Within rVV10, monoclinic C$_{8}$H$_{7}$SbSe$_{2}$ (space group P2$_{1}$, #4) is found to have a theoretical band gap E$_{g}$ of 0.18 eV.
Ba2TiSnS6 (space group P4mm) (-1.6% biaxial strain in the (001) plane) was studied in PBEsol, where its theoretical band gap E$_{g}$ equals 0.00 eV.